Formula  Symmetry  System  Functional  Remark  Result
BiIn₂SbTe₄  P2/m, No. 10  -  PBEsol  -  bulk elastic modulus 37 GPa
HfMgN₂  Pnma, No. 62  -  r²SCAN  -  calculated band gap 1.98 eV
K₂Pb₂Se₃  C2/m, No. 12  -  HSE06  -  calculated lowest direct band-gap energy E_dir 1.984 eV
Lu₂SeSi  P4/mmm, No. 123  -  PET-OMat-S (machine-learned potential)  -  atomic volume 22.9 Å^3/atom
Mo₃Rh  Immm, No. 71  -  r²SCAN  -  near-Fermi-level density of states (DOS, window half-width ≈ 0.2 eV) 0.960 states/eV per atom; avg. Fermi velocity v_F 3.719 10⁵ m/s; polarization-averaged intraband plasma energy 5.569 eV; bulk resistivity × MFP, directional mean 7.751 10⁻¹⁶ Ω m²
Ca2AgAl7  P-4m2  on the lattice of La2AgAl7  WC  -  near-Fermi-level density of states (DOS, window half-width ≈ 0.2 eV) 0.276 states/eV per atom
Sn5GeSi4C2  Cm  -1% biaxial strain in the (001) plane  r²SCAN  -  longest Ge bond length in the first coordination shell 2.137 Å; strain perpendicular to the (001) plane 0.431 %
Pt₂W  Immm, No. 71  -  EAM (force field)  without LO-TO splitting  highest phonon wavenumber at q = 0 (without LO–TO splitting) 135 cm-1